DFT results

Q: What does LDA on r2SCAN+rVV10 geometries give for a freestanding ZrO₂ membrane with (1̄11) faces and 6 cation layers, derived from the monoclinic P21/c polymorph (bare slab, 2 Sm_Zr + 1 V_O per 44 Å² cell, Sm in the 2nd cation layer) (remark: not checked against measurements; includes a move of the O vacancy to the surface)?
A: The solution energy (taking up bixbyite Sm2O3 and giving off monoclinic ZrO2) is 0.011 eV per Sm and the change on doping in the vacuum-level step (face near the dopants minus far face) is -0.26 eV.